First-principles data

- SnAu₂Ba₂ in Immm: MACE-MPA-0 (machine-learned potential) lowest zone-center optical phonon frequency (negative if imaginary) 46.66 cm⁻¹
- Zr₃MgAs in Pm3̄m: WC lowest zone-center optical phonon frequency (negative if imaginary) -74.72 cm⁻¹
- Sr₂KO₆I in R3̄, -1.5% biaxial strain in the (11-20) plane: r2SCAN lowest zone-center optical phonon frequency (negative if imaginary) 84.27 cm⁻¹, mean high-frequency relative permittivity 3.101, zero-frequency electronic refractive index (directional average) 1.761
- Pd₅Hf in Cmmm: MACE-MPA-0 (machine-learned potential) lowest zone-center optical phonon frequency (negative if imaginary) 99.65 cm⁻¹
- MnYF₆ in Fm3̄m: PET-OMat-S (machine-learned potential) lowest zone-center optical phonon frequency (negative if imaginary) -603.4 cm⁻¹
- MnFeAl2 in P4/mmm, +1% biaxial strain in the (100) plane: PBEsol lowest zone-center optical phonon frequency (negative if imaginary) 210.6 cm⁻¹
- ordered Rb₂S₀.₅Se₀.₅ in P4/mmm: PBEsol lowest zone-center optical phonon frequency (negative if imaginary) 48.07 cm⁻¹, mean high-frequency relative permittivity 3.345, zero-frequency electronic refractive index (directional average) 1.829
- RhSrKH₆ in F4̄3m, +3% biaxial strain in the (110) plane: r2SCAN+D3(BJ)-ATM lowest zone-center optical phonon frequency (negative if imaginary) 109.1 cm⁻¹, mean high-frequency relative permittivity 3.361, zero-frequency electronic refractive index (directional average) 1.833
- SnPd₃ in Pmmn: r2SCAN lowest zone-center optical phonon frequency (negative if imaginary) 63.52 cm⁻¹
- RbCsBr₂F₂ in I4mm, at 2 GPa: r2SCAN lowest zone-center optical phonon frequency (negative if imaginary) 31.99 cm⁻¹, mean high-frequency relative permittivity 2.848, zero-frequency electronic refractive index (directional average) 1.688, optical anisotropy Δn (ne − no) 0.406
- Cs2Ba2AsSb in P4mm: r2SCAN lowest zone-center optical phonon frequency (negative if imaginary) 19.12 cm⁻¹, mean high-frequency relative permittivity 5.872, zero-frequency electronic refractive index (directional average) 2.423
- Na2CdCl4 in Cmmm, on the lattice of Na2CdBr4: r2SCAN lowest zone-center optical phonon frequency (negative if imaginary) 58.21 cm⁻¹, mean high-frequency relative permittivity 2.411, zero-frequency electronic refractive index (directional average) 1.553
- Zr2PdBi3 in P-4m2: r2SCAN lowest zone-center optical phonon frequency (negative if imaginary) 49.94 cm⁻¹
- Ga₂ZnPdLa in I4̄m2: HSE06 lowest zone-center optical phonon frequency (negative if imaginary) 36.85 cm⁻¹
- CuLi₃Cl₄ in I4̄2m: PBEsol lowest zone-center optical phonon frequency (negative if imaginary) 71.67 cm⁻¹, mean high-frequency relative permittivity 2.981, zero-frequency electronic refractive index (directional average) 1.726, optical anisotropy Δn (ne − no) -0.003
- GaInV₄C₂ in P6̄m2: MACE-MPA-0 (machine-learned potential) lowest zone-center optical phonon frequency (negative if imaginary) 65.98 cm⁻¹